PBEsol predicts that TaSn2(011) surface (space group Fddd) has a surface energy σ of 1.29 J/m^2.
r2SCAN+rVV10 predicts that Bi2O5(001) surface (space group C2/c) has a surface energy σ of 0.73 J/m^2.
r²SCAN predicts that the (31-1) face of Na2(NO2)(NO3) (space group C2) has a surface energy σ of 0.28 J/m^2.
PBEsol predicts that Sc4TaC4(601) surface (space group C2/m) has a surface energy σ of 1.82 J/m^2.
r²SCAN gives Hf3GeSi5(331) surface (space group F222) a surface energy σ of 1.72 J/m^2.
r²SCAN predicts that Sc3HfOs8(01-11) surface (space group P3m1) has a surface energy σ of 2.63 J/m^2.
r²SCAN gives the (013) surface of Cs8W3TeO16 (space group Pm) a surface energy σ of 0.23 J/m^2.
r²SCAN gives Ti4Pt2B9(0001) surface (space group P3m1) a surface energy σ of 1.50 J/m^2.
r²SCAN gives the (011) surface of Tb2Fe2NiSi5 (space group Ibam) a surface energy σ of 1.68 J/m^2.
r²SCAN gives Hg8Cd7PdO16(001) surface (space group P21/c) a surface energy σ of 0.41 J/m^2.
PBEsol predicts that the (100) face of Na7O2(PO4) (space group Pna21) (another cut of the same face) has a surface energy σ of 0.45 J/m^2.
r²SCAN predicts that CoV3N4(10-13) surface (space group P63/mmc) has a surface energy σ of 2.71 J/m^2.
r²SCAN predicts that Ba5Ge3(113) surface (space group P4/ncc) (remark: perhaps lowered by a distortion) has a surface energy σ of 0.52 J/m^2.
r²SCAN gives the (11-1) surface of K4P2O6·4H2O (space group Cc) a surface energy σ of 0.35 J/m^2.
r2SCAN+rVV10 predicts that the (111) surface of Cs7Zn12GaSe16 (space group P1) has a surface energy σ of 0.44 J/m^2.
r²SCAN predicts that TiVCo2SnBi(211) surface (space group P-4m2) (ISPIN = 1) (remark: may be polar) has a surface energy σ of 1.94 J/m^2.
r²SCAN predicts that Rb3BO4(11-2) surface (space group P21/c) (remark: perhaps lowered by a distortion) has a surface energy σ of 0.29 J/m^2.
r2SCAN+U gives Ba2CdMnO4(10-12) surface (space group P3121) a surface energy σ of 0.79 J/m^2.
r²SCAN predicts that CuZn2GaTe4(230) surface (space group Pc) has a surface energy σ of 0.33 J/m^2.
r2SCAN+rVV10 gives Li4Mg3Zn9In4S20(1-12) surface (space group P1) a surface energy σ of 0.73 J/m^2.
r²SCAN predicts that the (111) surface of MgCdAs4 (space group P2221) (remark: may be polar) has a surface energy σ of 0.63 J/m^2.
r2SCAN+rVV10 predicts that Li16Zn8Al16Se39(10-1) surface (space group P1) (remark: perhaps lowered by a distortion) has a surface energy σ of 0.71 J/m^2.
r2SCAN+U+rVV10 predicts that the (110) surface of Cu2PoO4 (space group I41/a) has a surface energy σ of 1.37 J/m^2.
r²SCAN predicts that HfW2N4(101) surface (space group Pbcn) has a surface energy σ of 2.60 J/m^2.
r²SCAN predicts that the (101) surface of LiCa7Te8F48 (space group I4mm) (remark: perhaps lowered by a distortion) has a surface energy σ of 0.16 J/m^2.
r²SCAN predicts that pyrochlore Nd2Hf2O7(110) surface has a surface energy σ of 1.52 J/m^2.
PBEsol predicts that Ti2TaO2N(010) surface (space group Amm2) has a surface energy σ of 2.11 J/m^2.
r2SCAN+rVV10 predicts that the (111) surface of (SF6)(F2) (space group C2/c) has a surface energy σ of 0.09 J/m^2.
r²SCAN gives ZnUO4(110) surface (space group Pbcn) a surface energy σ of 0.86 J/m^2.
r²SCAN gives ZrFeCo(011) surface (space group Imma) a surface energy σ of 2.40 J/m^2.
r²SCAN gives Sm3Sc2Pt3(11-22) surface (space group P63/mcm) a surface energy σ of 1.15 J/m^2.
r2SCAN+rVV10 predicts that Ba3PbSe4(310) surface (space group Pm-3m) has a surface energy σ of 0.51 J/m^2.